{"formula": "CoTeMoO₆", "case": "neutral cobalt vacancy in a sheet, cell size N_atoms = 36", "xc": "HSE06 hybrid DFT", "remark": "not the ground state", "computed gap between filled and empty levels [eV]": 1.444, "net spin moment of the cell [μB]": 11, "largest spin moment on one atom [μB]": 3.147}
{"formula": "Te", "sg": "P3₁21", "case": "substitutional beryllium impurity, Be doping level: 11.1%", "xc": "r2SCAN meta-GGA", "computed gap between filled and empty levels [eV]": 0.000}
{"formula": "MgZn4S4Te", "sg": "R3m", "case": "Sb substituting for S (site 3 of 4), 1 in 16", "xc": "PBE0", "computed gap between filled and empty levels [eV]": 0.000}
{"formula": "layered LiCrO₂", "case": "phosphorus incorporated on the oxygen sublattice, 1 in every 14 substituted", "xc": "DFT-LDA", "remark": "not the ground state", "computed gap between filled and empty levels [eV]": 0.000}
{"formula": "Li₂BaMnV₂O₈", "sg": "P-3", "case": "neutral oxygen vacancy (4-fold site), cell size N_atoms = 42", "xc": "DFT (PBEsol)", "computed gap between filled and empty levels [eV]": 0.696}
{"formula": "Na₂SVO₄F₃", "sg": "P-1", "case": "neutral hydrogen in an interstitial position, cell size N_atoms = 44", "xc": "CAM-B3LYP", "computed gap between filled and empty levels [eV]": 2.018, "net spin moment of the cell [μB]": 9, "largest spin moment on one atom [μB]": 2.268}
{"formula": "In3Ga2Al2As7", "sg": "I-4m2", "case": "neutral As vacancy (next to 2 Al and 2 In), 28-atom cell", "xc": "WC", "computed gap between filled and empty levels [eV]": 0.000}
{"formula": "SrSbAsO₆", "sg": "P312", "case": "neutral arsenic self-interstitial, cell size N_atoms = 27", "xc": "optB86b-vdW", "computed gap between filled and empty levels [eV]": 0.415}
{"formula": "In₃GaP₂As₂", "sg": "P-4m2", "xc": "DFT (PBEsol)", "computed gap between filled and empty levels [eV]": 0.175}
{"formula": "HgPbO3", "sg": "R-3", "case": "neutral Hg vacancy, 40-atom cell", "xc": "r2SCAN+rVV10", "computed gap between filled and empty levels [eV]": 0.000}
{"formula": "SrV₂P₄O₁₄", "sg": "P-1", "case": "nitrogen incorporated on the phosphorus sublattice (site 1 of 2), 1 in every 8 substituted", "xc": "HISS", "computed gap between filled and empty levels [eV]": 2.848, "net spin moment of the cell [μB]": 8, "largest spin moment on one atom [μB]": 1.646}
{"formula": "SrCu₂O₄", "sg": "I4₁/a", "case": "platinum incorporated on the copper sublattice, 1 in every 8 substituted", "xc": "DD-RSH-CAM", "computed gap between filled and empty levels [eV]": 1.062, "net spin moment of the cell [μB]": 1, "largest spin moment on one atom [μB]": 0.582}